[DFT (r2SCAN)] orthorhombic ordered CuInSe₁.₇₅S₀.₂₅ (space group Imm2, no. 44), -3.6% uniaxial strain along [010], other dimensions held: mean NN distance = 2.401 Å, minimum distance from In to its nearest neighbors = 2.512 Å, largest In–ligand distance in the first coordination shell = 2.596 Å
[DFT (r2SCAN)] Hg6Cu (space group R-3m) (remark: doubtful: two programs disagree under PBEsol): mean NN distance = 2.865 Å
[DFT (PBEsol)] AlGa3Sn4O14 (space group P1), on the lattice of AlGa3Ge4O14: mean NN distance = 1.872 Å, avg. NN distance at the Sn site (4 neighbors) = 1.988 Å
[DFT (r2SCAN)] orthorhombic antiperovskite Sr₃SiO, +6.75% shear strain between [010] and [001]: mean NN distance = 2.669 Å, minimum distance from Sr to its nearest neighbors = 2.538 Å, largest Sr–ligand distance in the first coordination shell = 2.600 Å
[DFT (r2SCAN)] δ-TiH₂ (space group Fm3̄m, no. 225), +2% uniaxial strain along [110], other dimensions held: mean NN distance = 1.916 Å, minimum distance from Ti to its nearest neighbors = 1.916 Å, largest Ti–ligand distance in the first coordination shell = 1.929 Å
[DFT (PBEsol)] BaSrZr2O6 (space group Pmm2), on the lattice of BaSrTi2O6: mean NN distance = 2.094 Å, avg. NN distance at the Zr site (6 neighbors) = 1.975 Å
[DFT (r2SCAN)] rhombohedral YGaCO (space group R3̄m, no. 166), on the lattice of YAlCO: mean NN distance = 2.077 Å, average distance from the Ga site to its first coordination shell = 1.908 Å
[DFT (r2SCAN)] rhombohedral Cd₂CrAl₃O₈ (space group R3̄m, no. 166), on the lattice of Zn2CrAl3O8: mean NN distance = 1.896 Å, avg. NN distance at the Cd site (4 neighbors) = 2.041 Å